DFT results

Task: estimate the DFT (PBEsol) result for nitrogen at an interstitial site (N_i) in GaP (in the energetically most favorable arrangement on its migration route) (remark: not checked against measurements).
Answer: relaxation volume (charge state -1, electron reservoir at the VBM) 8.9 Å^3 and ΔV_rel (q = -1, E_F = E_C) 12.3 Å^3

Q: What does r²SCAN-D4//ωB97X-D3(BJ) give for the gas-phase dissociative electron attachment e⁻ + SiMe3(CH2Ph) → SiMe2(CH2Ph) + CH3⁻ (remark: not checked against measurements)?
A: The thermochemical threshold at 0 K is 3.73 eV.

Task: estimate the r²SCAN with a full core hole result for an O atom (neighbours Ga at 1.93 Å (which has 4 O), Zn at 1.96 Å (3 O), Zn at 1.97 Å (4 O), In at 2.25 Å (6 O); 2.26 Å from the defect) at an O vacancy (charge 0; the missing O was bonded to 2 In, 1 Ga and 1 Zn; nearest metals Zn at 1.8 Å, In at 1.8 Å, Ga at 2.3 Å, In at 2.6 Å and Zn at 3.3 Å) in amorphous In-Ga-Zn-O (In:Ga:Zn = 1:3:6) (remark: such values missed their lab check; a learned potential made the glass; it may ionize in a larger cell).
Answer: O K-edge absorption onset shift relative to the same atom without the defect -0.21 eV and change in oxygen K-edge X-ray absorption centroid energy from that of the same atom without the defect -0.09 eV

Task: estimate the r²SCAN molecular dynamics result for the C primary knock-on atom (PKA) in C (space group Fd-3m) (primary knock-on atom with 4 bonds to C, directed along [-0.04 -0.73 1], 35° from head-on with a bonded neighbor, aimed 0.4 Å wide of the C atom 2.5 Å ahead, 184-atom system at 0 K).
Answer: peak displacement of the struck atom (11.9 eV recoil) 0.80 Å, peak displacement of the struck atom (17.2 eV recoil) 1.08 Å, peak displacement of the struck atom (20.6 eV recoil) 1.28 Å, peak displacement of the struck atom (24.8 eV recoil) 1.53 Å, peak displacement of the struck atom (27.1 eV recoil) 1.68 Å and peak displacement of the struck atom (29.7 eV recoil) 1.91 Å